Simulation summary

| compound | system | method | remark | result |
|---|---|---|---|---|
| Y,Gd-codoped polar orthorhombic (Pca2_1) HfO2 with Y on 3.12% and Gd on 3.12% of the cation sites and compensating vacancies on 1.56% of the O sites | stress-free, single Hf30YGdO63 special quasirandom structure, collective polarization reversal through the nonpolar tetragonal intermediate | r²SCAN | not checked against measurements; the tetragonal structure is distorted | switching barrier 68.3 meV per formula unit; energy of the reversed state relative to the start, with the dopants left in place 20.8 meV per formula unit; spontaneous polarization (half the charge switched along c) 47.4 μC/cm² |
| Cu + Hg system (two neutral atoms in free space) | vs. Ecm, classical scattering on the repulsive part of V(r), lowest state found | scalar-relativistic LDA | not checked against measurements | momentum-transfer cross section (at 100 eV) 4.64 Å²; momentum-transfer cross section (at 300 eV) 2.98 Å²; momentum-transfer cross section (at 1000 eV) 1.68 Å²; momentum-transfer cross section (at 3000 eV) 0.939 Å² |
| α-cristobalite SiO2(101) with 4.9 single silanols per nm² | reaction O-Hf(NEt2)3* + H2O + H2O → O-Hf(NEt2)2(OH)* + HNEt2 + H2O (co-reactant's ligand exchange; following O-H* + Hf(NEt2)4 → O-Hf(NEt2)3* + HNEt2; the grafted Hf is bonded to one O and one OH of the surface), 1.63 nm² cell | RPBE//r2SCAN+rVV10 | r2SCAN+rVV10 missed its lab check on barriers; a barrierless path may exist; a higher saddle may lie on the way; a lower path may exist | activation barrier (from the adsorbed state) 0.71 eV; transition-state energy (relative to the separated reactants) 0.08 eV |
| In2O3 (amorphous) | In atom (neighbours O at 2.05, 2.13, 2.13, 2.28 and 2.28 Å; nearest metal In at 3.21 Å; 5.41 Å from the defect) at an O vacancy (charge +1; the missing O was bonded to 3 In; nearest metals In at 1.9 Å, In at 2.0 Å, In at 2.9 Å, In at 3.6 Å and In at 3.7 Å) | r²SCAN | not checked against measurements; a learned potential made the glass; it may ionize in a larger cell; this method's Ga and In couplings were 30 to 70% too small in two measured radicals; the isotropic part lacks core polarization; this form is never the stable one in HSE06 | isotropic ¹¹⁵In hyperfine coupling 79.8 MHz; principal ¹¹⁵In hyperfine value (smallest in size) 78.6 MHz; principal ¹¹⁵In hyperfine value (middle in size) 78.8 MHz; principal ¹¹⁵In hyperfine value (largest in size) 81.9 MHz |